DFT results

compound & symmetry & system & theory & remark & result \\
\hline
hafnon (HfSiO$_{4}$) & - & substitutional aluminum on the silicon site ($\mathrm{Al_{Si}}$), total magnetic moment 2 μB for q = +1 and 1 μB for q = 0 & hybrid DFT (HSE06) & the same atoms are lower as another defect & donor level (0/1+) above E$_{v}$ 0.21 eV; donor level (0/1+) below E$_{c}$ 7.04 eV \\
InGaZnO4 & P2/m & N on O's site next to Zn on Ga's site, Ga and Zn ordered in rows, charge +1, spin 1/2, on the O site with 2 Ga and 2 Zn at a mean 1.99 Å, about Cs symmetry, nucleus: In with 5 O at 2.10 to 2.17 Å, 4.1 Å from the atom with the most spin, mean of 2 alike & PBEsol on HSE06 geometries & this charge is never the stable one & NQCC of ¹¹⁵In 256 MHz; Voronoi spin population of the atom 0.001 electrons \\
tetragonal BaTiO$_{3}$ & P4mm, no. 99 & interstitial tungsten ($\mathrm{W_{i}}$), best-case growth conditions for incorporation, μ_W = 0 eV with the elemental standard state as zero & r2SCAN with HSE06 band edges & the perfect host is probably unstable at 0 K; a lower state may be missing; an unsure finite-size correction; the guest may have taken a host atom's site; not checked against measurements & formation energy at the VBM for charge state +6 -9.71 eV \\
gas-phase reaction CH3CCH → CH2CCH + H & - & - & PBE0-D3(BJ) & - & ΔH$_{r}$(T = 298 K) 362.0 kJ mol⁻¹; Δ$_{r}$S(298 K, 1 bar) 122 J/(mol K) \\